First-principles data

When NaC10NF14 (P-1) is calculated with r²SCAN+rVV10, the shear modulus of elasticity is 5.5 GPa, the E is 14.7 GPa, the Poisson's ratio ν is 0.35, the density is 2.41 g/cm^3, the modulus of hydrostatic compression is 15.4 GPa and the elastic anisotropy (universal index) is 3.3.